| crystal | space group | system | functional | remark | result |
|---|---|---|---|---|---|
| MnFe$_7$ | I4/mmm, tetragonal | [100], [001] shear strain component = +1.8% | MEAM (force field) | - | strain-induced change in total energy 1.378 meV per atom; shear stress σ$_s$ 2.083 GPa |
| Sn$_9$Si$_2$C | P3m1, trigonal | uniaxial strain ε = -0.8% along [1$\bar{1}$00] | PET-MAD-S 1.6 (machine-learned potential) | - | strain-induced change in total energy 0.286 meV per atom; uniaxial tensile stress (negative in compression) -0.426 GPa |
| Mg2Sc2O5 | P63/mmc | -4.5% uniaxial strain along [1-100] | PBEsol | - | strain-induced change in total energy 10.55 meV per atom; uniaxial tensile stress (negative in compression) -5.671 GPa |
| TiBi$_2$FeO$_6$ | R$\bar{3}$, rhombohedral | (0001) biaxial strain, ε$_∥$ = +3%, ε$_⊥$ = 0 | PET-OMat-S (machine-learned potential) | - | strain-induced change in total energy 17.92 meV per atom; half-trace of the in-plane stress tensor (compression negative) 6.776 GPa |
| Fe$_3$CoPt$_2$ | P2/m, monoclinic | biaxial ε$_∥$ = -2.4%, (010) plane | PET-OMat-S (machine-learned potential) | - | strain-induced change in total energy 15.82 meV per atom; half-trace of the in-plane stress tensor (compression negative) -8.012 GPa |
| CaCoRuGe2 | I-4m2 | +2.4% uniaxial strain along [001] | MACE-MPA-0 (machine-learned potential) | - | strain-induced change in total energy 2.645 meV per atom; uniaxial tensile stress (negative in compression) 2.026 GPa |
| β-acetonitrile (C$_2$H$_3$N) | - | uniaxial strain ε = +3% along [010] | r²SCAN+D3(BJ) | - | strain-induced change in total energy 0.454 meV per atom; uniaxial tensile stress (negative in compression) 0.498 GPa |
| Co$_3$Si | P6$_3$/mmc, hexagonal | uniaxial strain ε = +1% along [0001] | GFN1-xTB (tight binding) | - | strain-induced change in total energy 1.186 meV per atom; uniaxial tensile stress (negative in compression) 3.003 GPa |
| Rh3NiGa2 | P-3m1 | -2% uniaxial strain along [1-100] | MACE-MPA-0 (machine-learned potential) | - | strain-induced change in total energy 2.778 meV per atom; uniaxial tensile stress (negative in compression) -3.488 GPa |
| Fe3B | Pnma | +1.5% uniaxial strain along [001], other dimensions held | HSE06 | doubtful | strain-induced change in total energy 1.863 meV per atom; uniaxial tensile stress (negative in compression) 2.672 GPa |
| Ag3CuSe2 | R32 | -0.5% biaxial strain in the (11-20) plane | r²SCAN+SOC | - | strain-induced change in total energy 0.278 meV per atom; half-trace of the in-plane stress tensor (compression negative) -0.426 GPa |
| U$_2$Ni$_2$In | P4/mbm, tetragonal | biaxial ε$_∥$ = +0.8%, (001) plane | PET-OMat-S (machine-learned potential) | - | strain-induced change in total energy 0.538 meV per atom; half-trace of the in-plane stress tensor (compression negative) 0.536 GPa |